Calculated properties

When FeRhNi2(100) (I4/mmm) (3.6 Å film) is calculated with PBEsol+SOC, the DOS near E_F (about ±0.2 eV) is 1.329 states/eV per atom, the highest spin magnetic moment among all atomic sites is 3.065 Bohr magnetons and the maximum on-site orbital magnetic moment (absolute value) is 0.068 Bohr magnetons.
We ran HSE06 on Pb3SrO4 (Cmmm) (remark: doubtful) and found that its orientationally averaged effective hole mass (harmonic average) is 0.134 m_e.
When a neutral Y_In center in Y6RhIn2 (P-62m) (27-atom cell) is calculated with HSE06, the DOS near E_F (about ±0.4 eV) is 0.988 states/eV per atom.
We ran PET-OMat-S (machine-learned potential) on a Sb_Si center in high-pressure clinoenstatite (magnesium metasilicate) (C2/c) (1 in 12) and found that its substitution energy is 6.15 eV.
When In3P2Sb(110) (Cmc21) (4.2 Å film) is calculated with HSE06, the surface energy γ is 0.40 J/m².
We ran LDA on a Cu_Au center in Nb2AuC (R-3m) (1 in 7) and found that its DOS near E_F (about ±0.4 eV) is 0.523 states/eV per atom.
When RhCoZnSn(110) (F-43m) (6.4 Å film) is calculated with HISS (remark: doubtful: it includes the strain energy of another functional's geometry), the surface energy γ is 1.19 J/m².
We ran rSCAN on MgPb2SSe2(010) (Imm2) (5.9 Å film) and found that its ionization energy is 4.57 eV.
We ran PBEsol on a B_C center (next to 3 Mo and 3 Ta) in Ta2Mo5C3N4 (P-6m2) (16.7% B) and found that its DOS near E_F (about ±0.4 eV) is 0.450 states/eV per atom.
We ran MS-PBEl on TaNbCrRu(110) (P4mm) (6.6 Å film) and found that its E_vac − E_F is 4.38 eV.
We ran PBEsol on Fe6Co(11-20) (R-3) (5.2 Å film) and found that its E_vac − E_F is 4.48 eV.
We ran HSE06 on Ta2TiNb3Pt2 (C2) and found that its DOS near E_F (about ±0.4 eV) is 0.545 states/eV per atom.
When W2Mo2Ru10AgIr (Imm2) is calculated with r2SCAN+D3(BJ)-ATM, the DOS near E_F (about ±0.4 eV) is 0.707 states/eV per atom.
When a neutral V_Hf center (next to 6 N) in HfNbCN (P3m1) (32-atom cell) is calculated with PBEsol, the DOS near E_F (about ±0.4 eV) is 0.315 states/eV per atom.
When Sn2SeS (Pm) is calculated with M06-SX (remark: doubtful: it includes the strain energy of another functional's geometry), the mixing energy relative to SnSe and SnS in the Cmcm structure is 1.053 meV/atom.
We ran PBEsol on a neutral V_Zr center (16-fold site) in YZr2Co9 (R3m) (36-atom cell) and found that its DOS near E_F (about ±0.4 eV) is 1.328 states/eV per atom, its spin polarization near E_F is -44.70 %, its total spin moment per cell is 27.84 Bohr magnetons and its highest spin magnetic moment among all atomic sites is 1.365 Bohr magnetons.
When MgHg2S3 (Cmc21) is calculated with r²SCAN, the lattice parameter a is 12.37 Å, the lattice parameter b is 7.148 Å, the c-axis length is 6.752 Å, the density ρ is 5.805 g cm⁻³, the average nearest-neighbor distance is 2.485 Å and the average distance from Mg to its 4 nearest neighbors is 2.445 Å.
When a (10-11)-oriented film of La3Y2 (about 9 Å thick ({733} on the underlying cubic axes)) is calculated with HSE06, the computed bandgap is 0.00 eV.
When Se substituting for O in cubic SrTiO3 (Pm-3m) (1 in 24) is calculated with r²SCAN (remark: doubtful: the cell's symmetry or starting geometry may have kept it from a lower structure), the average distance from the impurity site to the 2 nearest atoms is 2.295 Å and the atomic volume change ΔΩ/Ω_0 is 4.758 %.
When a neutral Ta vacancy (next to 5 Si, 4 Ta and 6 Ti) in Ti5Ta5Si6 (Amm2) (32-atom cell) is calculated with PBEsol, the DOS near E_F (about ±0.4 eV) is 0.684 states/eV per atom.
We ran HSE06 on YSc3Al4O12 (Pm) and found that its computed bandgap is 6.48 eV.
We ran SG4 on a substitutional Rb impurity at the K site in KAgCl3 (C2/c, #15) (site fraction 1/6) (remark: doubtful: it relaxed to a cell whose proportions differ from the given one's by over 8%) and found that its computed width of the largest electronic gap close to E_F is 2.688 eV and its computed HOMO-LUMO gap is 0.000 eV.
When the (110) surface of MgPtAs (F-43m) (12.8 Å film) is calculated with PBEsol, the DOS near E_F (about ±0.2 eV) is 0.426 states/eV per atom.
We ran r²SCAN on a (100) film of Mn2AlSi (about 8 Å thick (on the ordered crystal's own axes), with Ga for the outermost Al) and found that its net magnetization is 1.45 μ_B/atom.